Calculated properties

compound	symmetry	theory	remark	maximum zone-center phonon frequency (no LO-TO splitting) [cm^-1]
SrZn5	P6/mmm	r2SCAN meta-GGA	without LO-TO splitting	213